Computed values

## Ba₂BiBr (#166), on the lattice of Ba2BiI
evGW0@r2SCAN results
theoretical minimum direct energy gap: 1.876 eV

## Nb₂Ru₃Sn₂ (#160)
WC results
remark: doubtful: the gap is so narrow that the bands may be crossed or inverted
theoretical minimum direct energy gap: 0.596 eV

## Ba₃As₂Sb (#189), -1.2% biaxial strain in the (10-10) plane
HSE06 results
theoretical minimum direct energy gap: 1.105 eV
total energy per atom referenced to zero strain: 1.919 meV atom⁻¹
average in-plane stress (tensile positive): -0.629 GPa

## alpha-selenium(IV) oxide, -3.6% uniaxial strain along [100]
r2SCAN+rVV10 results
theoretical minimum direct energy gap: 4.075 eV

## In2Al3As4Sb (Imm2)
HSE06 results
theoretical minimum direct energy gap: 1.454 eV

## BeCd₃S₂Se₂ (#160)
PBE0 results
theoretical minimum direct energy gap: 2.488 eV

## Au2N2C2SO (Pm)
DSH results
theoretical minimum direct energy gap: 3.780 eV

## AlTiTaO6 (P42nm)
PBEsol results
theoretical minimum direct energy gap: 2.008 eV

## Mg₄ZnSSe₄ (#1), -2% uniaxial strain along [001]
DD-RSH-CAM results
theoretical minimum direct energy gap: 4.075 eV

## Ba5Hf4Se13 (I4/mmm), on the lattice of Ba5Hf4S13
HSE06 results
theoretical minimum direct energy gap: 0.665 eV

## Pb4CdS2Se3 (R3m), at 4 GPa
GW (G₀W₀@r2SCAN) results
theoretical minimum direct energy gap: 0.689 eV

## TiGeSi₂O₈ (#6)
mTASK results
theoretical minimum direct energy gap: 2.431 eV

## InB4PSb4 (I-4)
PBEsol+SOC results
theoretical minimum direct energy gap: 1.088 eV

## Ag₂MgC₂O₆ (#148), on the lattice of Na2MgC2O6
r2SCAN results
theoretical minimum direct energy gap: 2.210 eV

## MgZrCoIn (#216)
HSE06 results
theoretical minimum direct energy gap: 1.549 eV
mh* (harmonic average over directions): 0.889 m_e

## Ga4AlInN6 (Cmmm), +1.6% uniaxial strain along [001]
GW (G₀W₀@r2SCAN) results
theoretical minimum direct energy gap: 2.658 eV

## Ag2CdSiSe2Te2 (Fmm2), +1% biaxial strain in the (001) plane
HSE06 results
theoretical minimum direct energy gap: 1.014 eV
total energy per atom referenced to zero strain: 0.786 meV atom⁻¹
average in-plane stress (tensile positive): 0.479 GPa

## Ba₃ZrTi₂O₉ (#38), -0.5% biaxial strain in the (001) plane
GW (G₀W₀@r2SCAN) results
theoretical minimum direct energy gap: 3.728 eV

## Mg₂Be₄Se₃Te₃ (#156), on the lattice of Cd2Be4Se3Te3
r2SCAN0 results
theoretical minimum direct energy gap: 3.029 eV

## Sr4Li3AgTe4F4 (I-42m)
LDA results
theoretical minimum direct energy gap: 2.181 eV

## Li₂ThBi₂ (#164)
HSE06 results
theoretical minimum direct energy gap: 1.313 eV
mh* (harmonic average over directions): 0.220 m_e

## SrPbMo₂O₈ (#82), +0.8% uniaxial strain along [001]
GLLB-SC results
theoretical minimum direct energy gap: 5.147 eV

## Al₂B₄N₃As₃ (#38)
LAK results
theoretical minimum direct energy gap: 1.165 eV

## Ca2Sc3GaB4O14 (R3)
HSE06 results
theoretical minimum direct energy gap: 6.220 eV

## Hf3ZrO8 (P-4m2), -1% biaxial strain in the (110) plane
GW (G₀W₀@PBE) results
theoretical minimum direct energy gap: 6.035 eV

## PS2 (C2/m), on the lattice of AsS2
r2SCAN+D3(BJ) results
theoretical minimum direct energy gap: 1.534 eV

## Ge₅Si₂ (#160), at 3 GPa
AM05 results
theoretical minimum direct energy gap: 0.562 eV

## Ge3O4 (Pbam), +1.12% shear strain between [100] and [010]
HSE06 results
theoretical minimum direct energy gap: 2.329 eV

## Cs₃NbO₈ (#121)
LDA results
theoretical minimum direct energy gap: 2.920 eV

## SnPt₄S₃Se₇ (#156), -0.75% biaxial strain in the (0001) plane
HSE06+D3 results
theoretical minimum direct energy gap: 1.241 eV
total energy per atom referenced to zero strain: 1.410 meV atom⁻¹
average in-plane stress (tensile positive): -1.418 GPa

## ScBiS3 (R3c), +2% biaxial strain in the (0001) plane, other dimensions held
HSE06 results
theoretical minimum direct energy gap: 2.606 eV
total energy per atom referenced to zero strain: 6.850 meV atom⁻¹
average in-plane stress (tensile positive): 2.352 GPa

## Li₁₄P₂N₆O₃ (#147), -1.2% biaxial strain in the (0001) plane
HSE06@PBE results
theoretical minimum direct energy gap: 5.322 eV